Calculated properties

Task: estimate the DFT-PBEsol result for YSc₂N₃ (C2/m, #12) (ordering with C2/m symmetry, 50% of pairs unlike).
Answer: volume 12.2 Å³ per atom

Q: What does PET-OMat-S (machine-learned potential) give for TaNb₂C₃ (Amm2, #38)?
A: The formation energy is -0.17 eV per atom.

Q: What does DFT-PBEsol give for AuLi (Pm3̄m, #221) (fixed PdLi cell)?
A: The mean distance to the nearest neighbour is 2.559 Å and the mean distance from the Au site to its 8 nearest neighbours is 2.559 Å.

Task: estimate the DFT-PBE result for MnFe₂Co₄Ni₅ (Pmmm, #47).
Answer: net magnetic moment 1.36 μB per atom

Task: estimate the DFT-PBEsol result for IrWO₅ (Amm2, #38).
Answer: volume 13.1 Å³ per atom

Q: What does DFT-PBE give for SiC (P6̄m2, #187)?
A: The density of states at the Fermi level is 0.284 states/eV per atom, the mean Fermi velocity is 10.74 10⁵ m/s and the energy relative to the R3m structure is 1302 meV/atom.

Q: What does PBEsol0 give for LaNdO₃ (P3m1, #156) (+1.6% isotropic strain within the (0001) plane)?
A: The largest spin moment on one atom is 2.819 μB.

Task: estimate the r2SCAN+rVV10 result for B2 NiAl (Pm3̄m, #221) (uniaxial [110] strain of -2%).
Answer: computed band gap 0.00 eV
When unstrained NiAl (CsCl structure, Pm-3m) is measured, the band gap is 0 eV (metallic, no gap).

Q: What does rev-vdW-DF2 give for Mo2SeTe3 (P3m1) (+0.5% biaxial strain in the (0001) plane)?
A: The energy relative to the unstrained cell is 0.551 meV/atom and the mean in-plane stress, positive in tension is 0.772 GPa.

Task: estimate the RPBE result for Pb2SeTe (P3m1).
Answer: volume 43.1 Å³ per atom

Task: estimate the DFT (LDA) result for body-centered cubic Mo.
Answer: density of states within about 0.2 eV of the Fermi level 0.641 states/eV per atom and mean Fermi velocity 7.734 10⁵ m/s

Task: estimate the DFT (LDA) result for GeVCSn (P4̄m2, #115) (fixed GeSiCSn cell).
Answer: density of states within about 0.2 eV of the Fermi level 0.616 states/eV per atom and largest spin moment on one atom 0.000 μB

Q: What does PET-OMat-S (machine-learned potential) give for SnSi₆C₇ (I4̄m2, #119)?
A: The lowest optical phonon at the zone centre (negative if imaginary) is 115.2 cm⁻¹.

Q: What does DFT-PBEsol give for kappa-Al₂O₃?
A: The mean electron effective mass is 0.37 electron masses.

Q: What does MACE-MPA-0 (machine-learned potential) give for alpha-MoB2 (P6/mmm)?
A: The lowest optical phonon at the zone centre (negative if imaginary) is 332.1 cm⁻¹.

Task: estimate the DFT-PBE result for LiNbO₃ (P4mm, #99).
Answer: density 3.816 g/cm³, mean distance to the nearest neighbour 1.929 Å, lattice constant a 3.921 Å, lattice constant c 4.184 Å and shortest distance from Nb to another atom 1.783 Å
In the lab, LiNbO3 (R3c) shows a density of 4.64 g/cm³ (298 K).